First-principles data

monoclinic HfO2 (P21/c), P on O's site, on the O site with 4 Hf neighbours at a mean 2.20 Å, net spin 1 μB at charge +4 and 0 μB at charge +3 | HSE06 + one-dimensional multiphonon theory (remark: it has rearranged away from the named sites; one charge is never the lowest (negative U); the host also self-traps holes; the repulsion is overstated; such values missed their lab check badly, and real capture can be far faster) | hole capture cross-section σp at 300 K via direct multiphonon emission, defect charge q = +3 before capture: 4e-24 cm² | hole capture cross-section σp at 450 K via direct multiphonon emission, defect charge q = +3 before capture: 8.9e-23 cm² | hole capture coefficient Cp at 300 K by direct multiphonon capture, initial charge state +3: 2.6e-17 cm³/s | activation energy of the hole capture cross section near 300 K for charge state +3: 0.21 eV